Computed values

When the reaction Mo((CH3)3CN)2(N(CH3)2)* → Mo((CH3)3CN)(N(CH3)2)* + (CH3)3CN* on Mo(321) is calculated with optB88-vdW//rev-vdW-DF2 (remark: this method puts whole depositions too far uphill; a ligand is bound by another atom than usual), the ΔEr (each adsorbed species calculated separately) is -0.75 eV.
When an isolated Si⁰–K⁰ atom pair (energies in the center-of-mass system, collision at zero impact parameter, lowest state found) is calculated with scalar-relativistic r²SCAN (remark: not checked against measurements), the classical turning point at 1000 eV is 0.4305 angstrom and the classical turning point at 3000 eV is 0.2675 angstrom.
When the gas-phase dissociative ionization e⁻ + PH(NHMe)2 → PH(NHMe)⁺ + NHMe + 2 e⁻ is calculated with B2GP-PLYP-D3(BJ)//ωB97X-D3(BJ) (remark: not checked against measurements), the thermodynamic threshold energy at 0 K is 10.01 eV.
We ran PBEsol on Sr and Ti co-doped wurtzite AlN (12.5% and 12.5% of cation sites, respectively) (fully relaxed, single Al₃₆Sr₆Ti₆N₄₈ SQS) (remark: not checked against measurements) and found that its cell length a is 3.243 angstrom and its c lattice parameter is 5.118 angstrom.
When a Sn atom (in C4H12N2Sn; bonded to 2 N, and to O of the surface) of the adsorbed product of the step O-Sn(NMe2)3* + H → O-Sn(NMe2)2* + HNMe2 (earlier: Sn(NMe2)4 binds at O-H and loses NMe2 as HNMe2) on α-cristobalite SiO2(101) with 4.9 single silanols per nm² (coverage 0.61 per nm²) is calculated with r²SCAN+rVV10 (remark: the product may have lower forms), the tin–nitrogen bond length is 2.14 angstrom, the length of the Sn-O bond to the substrate is 2.00 angstrom and the perpendicular height above the outermost heavy atom of the adsorbate-free substrate is 1.5 angstrom.
We ran RPBE + harmonic transition-state theory on rescaled rev-vdW-DF2 geometries and vibrations on inward diffusion of F at the Si-terminated C54-TiSi2(111) surface (axes a < b < c, the most weakly bound atom of an adsorbed layer of 10.3 F atoms/nm² (7 per cell), with the others left on the surface, from its most stable site up to 2.15 Å deep to that 2.15 to 4.3 Å deep) (remark: not checked against measurements; the clean surface is partly reconstructed; the layer reconstructs the surface, and other reconstructions may be lower; the saddle leads to a state with a displaced host atom) and found that its rate constant at 200 °C expressed as log₁₀(k/s⁻¹) is 9.4, its rate constant at 300 °C expressed as log₁₀(k/s⁻¹) is 10.0 and its rate constant at 400 °C expressed as log₁₀(k/s⁻¹) is 10.5.
When an O atom (bonded to 3 In and 1 Zn; 3.13 Å from the defect) (the higher in coupling of 2 such) at an O vacancy (charge 0; the missing O was bonded to 2 In and 3 Zn; nearest metals Zn at 1.7 Å, In at 2.0 Å, Zn at 2.2 Å, Zn at 2.6 Å and In at 2.6 Å) in amorphous In-Zn oxide (In:Zn = 1:1) is calculated with r²SCAN (remark: such values missed their lab check; a learned potential made the glass), the ¹⁷O C_Q is -1.79 MHz and the ηQ is 0.81.
When SiMe3F adsorbed on hydroxylated anatase TiO2(001), with 4.7 terminal OH per nm² (coverage 0.78 per nm², intact) is calculated with RPBE-D3//r²SCAN+rVV10 (remark: not checked against measurements; the real surface's reconstruction is left out), the adsorption energy (negative if bound) is -0.67 eV.
We ran HSE06 on interstitial F in amorphous In-Ga-Zn oxide (In:Ga:Zn = 5:1:3) (at a site where it rests at charge -1 as a fluoride ion, with F bonded to In at 2.16 Å, In at 2.16 Å, In at 2.40 Å, Fermi level at the conduction band minimum, against ½F2) (remark: a learned potential made the glass; not checked against measurements; one site in one model; includes a lasting rearrangement of the glass) and found that its formation energy at charge -1 is -2.57 eV.
We ran r²SCAN on an α-In₂Se₃-type Ga₂Se₃ monolayer (-1% in-plane biaxial strain, relaxed starting from a polar phase, metal coordination number 4 in the lower sublayer and 6 in the upper) (remark: not checked against measurements) and found that its vacuum-aligned VBM (upper-side vacuum) is -6.292 eV and its energy of the conduction band bottom with the top-side vacuum level set to zero is -4.827 eV.
We ran r²SCAN+rVV10//rev-vdW-DF2 on cyclo[CH(SiI₂)CHCHCHCH]* → cyclo[CH(SiI)CHCHCHCH]* + I* on Ni/Si-terminated NiSi(111) (remark: the same calculation in rev-vdW-DF2 missed its lab check) and found that its ETS − EIS, with the adsorbed reactant as initial state is 0.15 eV.
We ran rev-vdW-DF2 on graphene with an adsorbed Ta_3 cluster (non-reacted adsorption configuration) (remark: the same calculation in r2SCAN+rVV10 missed its lab check) and found that its energy of the heaped or upright form less the flat-lying form is 1.20 eV.
When the reaction Ir(EtCp)(cod)* → Ir(cod)* + (EtCp)* on Ir(111) precovered with 5.0 O per nm² (1.61 nm² cell, cod: 1,5-cyclooctadiene) is calculated with RPBE//rev-vdW-DF2 (remark: any barrier to entering the layer is left out; the saddle is mainly another motion than the bond's breaking), the apparent activation energy relative to the gas-phase reactant is 1.77 eV.
When tetrakis(dimethylamido)hafnium adsorbed on a full inhibitor layer of diethyl sulfide (bound by Et2S → C2H5S* + C2H5*; 2.5 per nm²) on bare Ru(0001) slab (A = 1.57 nm² per cell) is calculated with transition-state theory on rev-vdW-DF2//r²SCAN+rVV10 (remark: not checked against measurements; with estimated vibrations), the base-10 logarithm of the rate constant for desorption of the intact molecule in s⁻¹ at 150 °C is 11.6.
When the etch step (*Si)3Si• + HF(g) → (*Si)3SiF + H(g) (the dangling bond taking F from HF) on Si(111), with one F on each top Si atom (1.15 nm² cell) is calculated with r²SCAN+rVV10 (remark: not checked against measurements), the net reaction energy including product desorption, relative to the separated reactants is 0.23 eV.
When Heusler LuAu₂In (geometry optimized at the r²SCAN level) is calculated with r²SCAN with spin–orbit coupling + Boltzmann transport with a constant mean free path (remark: the same calculation in r2SCAN missed its lab check; the mean Hall coefficient's sign depends on the scattering that is assumed), the ordinary Hall coefficient for ωcτ ≪ 1 at 295 K (RH < 0 for electrons) is -0.746 ×10⁻¹⁰ m³/C.